Computed values

[PBEsol] bare Rh(111), band of the bend of CH bonded to two C and Ru (the 2nd highest in wavenumber of 6 such; one mode per cell) at the reacting site after the step RuCp2 → Ru(C5H5)* + C5H5*, 1.0 nm² cell (remark: not checked against measurements; the product may have lower forms): IR band intensity per simulation cell (electric field along the surface normal) = 0.0 km/mol
[PBEsol ΔSCF on HSE06 geometries] GeO2/Ge(001), Ge atom (bonded to 4 Ge at 2.43 to 2.46 Å; 2.8 Å from the defect's centre; 8.0 Å into the Ge from the interface) at interstitial H (charge -1; 7.8 Å into the Ge from the interface) in a stack (remark: atoms' shifts narrowly missed their lab check; one small model of the interface): Ge 2p core-level shift relative to the mean binding energy inside defect-free Ge = -0.33 eV, initial-state (IS) core-level shift ΔEIS of Ge 2p, with the mean binding energy inside the defect-free germanium taken as zero = -0.29 eV, final-state component of the Ge 2p CLS (vs. defect-free Ge interior average) = -0.04 eV
[r2SCAN+rVV10] monoclinic (P21/c) HfO2 with Sc on 6.25% of the cation sites and P on 6.25% of the cation sites, stress-free, one quasi-random Hf28Sc2P2O64 cell: effective number of nearest neighbors of O = 3.0, mean bond distance of O to its bonded neighbours = 2.043 angstrom
[r2SCAN] an extra Hf atom in amorphous Ta75Si25, relaxed from the largest voids, mean over sites (remark: this method missed its lab check; a learned potential made the glass; single hops understate the barrier to diffusion): smallest single-jump activation barrier = 1.73 eV, E_sol at the TS of the minimum-barrier hop (vs. bulk Hf) = 3.44 eV
[PBEsol on r2SCAN geometries] TiC (Fm-3m), Pd on C's site, rich limits set by the pure elements or spontaneous vacancies, ignoring other compounds (remark: not checked against measurements): defect formation energy of dissolved Pd, Ti-rich chemical potentials, bulk Pd reference = 3.84 eV, defect formation energy of dissolved Pd, C-rich chemical potentials, bulk Pd reference = 4.51 eV
[HSE06 on r2SCAN geometries] amorphous In-Ga-Zn oxide (In:Ga:Zn = 2:1:2), O atom (of a hydroxyl; neighbours Zn at 1.95 Å (which has 4 O), Zn at 1.99 Å (4 O), Zn at 2.10 Å (4 O); H at 1.023 and 2.28 Å; 1.02 Å from the defect) at two interstitial H from a split H2 (charge 0; as one H on metal and a hydroxyl; the metals nearest to either H are In at 1.9 Å, Zn at 2.4 Å, Zn at 2.4 Å, Zn at 2.5 Å and Zn at 2.5 Å) (remark: such values missed their lab check; a learned potential made the glass): nuclear quadrupole coupling constant C_Q of ¹⁷O = -2.71 MHz, EFG asymmetry parameter η = 0.71
[harmonic transition-state theory on rev-vdW-DF2] reaction of adsorbed Ir(CH2CHCH2)3 with adsorbed O to give adsorbed Ir(CH2CHCH2)2(CH2CHCH) and adsorbed OH on Ir(111) pre-covered with 5.0 O atoms per nm², simulation cell of 1.61 nm² in the surface plane (remark: this method missed its lab check on clean surfaces' barriers; the barrier may be too high, as the path starts above the reactants' lowest state; may be too fast, as any rise to the separated fragments isn't counted): log₁₀(k1/s⁻¹), forward step, per site with θ = 1 for each adsorbed reactant, T = 200 °C = 1.2, log₁₀(k1/s⁻¹), forward step, per site with θ = 1 for each adsorbed reactant, T = 300 °C = 3.3, log₁₀(k1/s⁻¹), forward step, per site with θ = 1 for each adsorbed reactant, T = 400 °C = 4.7
[r2SCAN] diamond-cubic germanium (Fd-3m), As-C pair (AsGe–CGe), at the measured lattice, charge -1, C3v symmetry, atom: the defect's C, with 3 Ge as neighbours (remark: the cell may be too small; may depend on the cell's size and k-points): largest wavenumber from the one-atom partial Hessian (rest of the lattice frozen) = 643 1/cm, Einstein wavenumber along the intermediate principal axis (all other atoms fixed) = 642 1/cm, ν̃_E (softest axis, all other atoms fixed) = 187 1/cm
[r2SCAN+rVV10//rev-vdW-DF2] Ni(CH2CHCH2)Cp adsorbed on Ni/Si-terminated NiSi(111) precovered with 1.9 (Cp) per nm², simulation cell of 1.54 nm² in the surface plane (remark: the same calculation in rev-vdW-DF2 missed its lab check on clean surfaces): formation energy against Ni(CH2CHCH2)Cp(g) = -2.18 eV
[LAK on r2SCAN geometries] a-InGaZnO (In:Ga:Zn = 1:1:4), In atom (with a share of the trapped electrons; neighbours O at 2.04, 2.10 and 2.16 Å; nearest metal In at 2.77 Å; 2.69 Å from the defect) at interstitial H (charge -1; as a hydroxyl; nearest metals Zn at 2.5 Å, Zn at 2.5 Å, In at 2.7 Å, Zn at 2.7 Å and Zn at 2.8 Å) (remark: such values missed their lab check, which had only other elements; a learned potential made the glass; metals trap two of the electrons, and in HSE06 such forms are almost never as stable as charge +1; includes a lasting rearrangement of the glass): ¹¹⁵In C_Q = -295 MHz, EFG asymmetry parameter η = 0.76
[r2SCAN+rVV10] amorphous Al2O3 with 14.4 S-for-O substitutions per nm² on its originally clean surface, lateral cell area of 1.11 nm² (remark: a rebuilt layer, which a real surface needn't reach; one patch of a glass that a learned potential made; the slab may be too thin): mean QTAIM charge of added sulfur bonded to 3 neighbouring Al, with at least one such neighbour more than 0.6 Å above it = -1.60 e, mean length of the bonds from added S to its Al neighbours (3 bonded, one or more over 0.6 Å higher than the S) = 2.292 angstrom
[r2SCAN+rVV10] hydroxylated monoclinic HfO2(001), with 7.6 bridging OH per nm², Cl atom (bonded to Mo) of intact adsorbed MoO2Cl2, coverage 0.95 per nm²: Cl–Mo bond length = 2.28 angstrom, height above the topmost non-hydrogen atom of the adsorbate-free surface = 3.2 angstrom